α-cristobalite SiO2(101) surface with a single-silanol density of 4.9 nm⁻², reaction O-H* + Si2Cl6 → O-Si(SiCl3)Cl2* + HCl (first ligand exchange; SiCl3 = trichlorosilyl), 1.63 nm² surface cell; ωB97M-V//r2SCAN+rVV10 (remark: not checked against measurements); binding energy before reaction (negative if bound): -0.66 eV; net reaction energy including product desorption, from separated reactants to separated products: -0.64 eV; energy of reaction from isolated reactants to adsorbed products, before any product desorbs: -0.83 eV; desorption energy of the gaseous product: 0.19 eV
Si(100)-(2×1) passivated with one H per dimer atom (two per dimer), etch step (*Si)2(*SiH)SiH + NH3(g) → (*Si)2SiH(NH2) + *SiH2 (NH3 breaking the Si-Si dimer bond), 1.18 nm² surface cell; r2SCAN+rVV10 (remark: not checked against measurements); initial-state adsorption energy E_ads (negative values indicate binding): -0.22 eV; energy change from the separated reactants to the product: -0.35 eV